DFT results

Formula  Case  Method  Remark  Lower bound on log10(r_uptake on Mo(110) / r_uptake on AlN) at 250 °C  Lower bound on log10(r_uptake on Mo(110) / r_uptake on AlN) at 400 °C  Lower bound on log10(r_uptake on Mo(110) / r_uptake on AlN) at 550 °C  Upper end of the range of log10(rate on Mo(110) / rate on AlN) for uptake at 250 °C  Upper end of the range of log10(rate on Mo(110) / rate on AlN) for uptake at 400 °C  Upper end of the range of log10(rate on Mo(110) / rate on AlN) for uptake at 550 °C
bare Mo(110) surface against an AlN(0001) surface with mixed NH₂/NH₃ termination, three NH₂ for every NH₃ on the top Al atoms  initial uptake of MoO2Cl2 after the inhibitor ethanol (100 Pa; a layer with a one-molecule gap in each cell wherever it stays), partial pressure of the precursor: 10 Pa  transition-state theory on r2SCAN+rVV10 (no better than guessing on published processes)  this method missed its lab check on sticking probabilities; first steps on ideal surfaces, not a film's selectivity; the limits are for a further step that takes 1 s or no time; this approach missed its lab check on selectivity; uptake on AlN is rough; uptake on Mo(110) is rough  2.1  2.9  3.4  5.4  5.5  5.5